Computed values

ordered AlP$_{0.5}$As$_{0.5}$, (110) slab, thickness of about 8 Å, with substitution of the outermost As by N by DFT (PBEsol) => electron affinity χ 4.09 eV
Mg2CdZnO4 (I-42m), (100) surface, 9.4 Å film by r2SCAN+D3(BJ)-ATM => electron affinity χ 5.97 eV